First-principles data

Compound, Symmetry, Theory, Atomic volume [Å^3/atom]
ThRhAs, P-43m, TM, 22.0
TaPtS4, P2/m, r2SCAN+D3(BJ), 19.9